DFT results

Compound & Symmetry & Case & Theory & Remark & Result \\
\hline
α-quartz SiO2 & P3221 & Mg–P defect pair (Mg_Si–P_Si), charge 0, spin 1/2, about C1 symmetry, nucleus: O with 2 Si at 1.60 to 1.62 Å, 2.57 Å from the atom with the most spin & hybrid DFT (HSE06) & HSE06, which gave the structure, may spread the hole too far & ¹⁷O isotropic hyperfine coupling constant -2.41 MHz; uniaxial hyperfine constant b of the oxygen-17 nucleus (A∥ = a + 2b) -10.2 MHz; ¹⁷O CQ -5.25 MHz; quadrupolar asymmetry parameter ηQ 0.44; spin-up minus spin-down electron count in the atom's Voronoi cell 0.053 electrons; integrated s spin density inside the atomic PAW sphere 0.001 electrons \\
monoclinic HfO2 & - & F–F defect pair (F_O–F_i), charge -1, spin 1/2, on the O site with 3 Hf at a mean 2.08 Å, about C1 symmetry, nucleus: O with 4 Hf at 2.12 to 2.30 Å, 2.12 Å from the atom with the most spin & r2SCAN on HSE06 geometries & in a test radical the isotropic part was over 25% off the all-electron value & ¹⁷O isotropic hyperfine coupling constant -7.67 MHz; uniaxial hyperfine constant b of the oxygen-17 nucleus (A∥ = a + 2b) -5.48 MHz \\
corundum (Al2O3) & - & Fe substituting for Al, charge +1, spin 1, about C1 symmetry, nucleus: O with 3 Al at 1.88 to 2.01 Å and 1 Fe at 1.92 Å, 1.92 Å from the atom with the most spin & r2SCAN on HSE06 geometries & in a test radical the isotropic part was over 25% off the all-electron value & ¹⁷O isotropic hyperfine coupling constant -0.44 MHz; uniaxial hyperfine constant b of the oxygen-17 nucleus (A∥ = a + 2b) 2.89 MHz \\